First-principles data

With DFT-r2SCAN, we obtain for TiNi2Ir in P4/mmm a heat of formation of -0.6 eV atom⁻¹.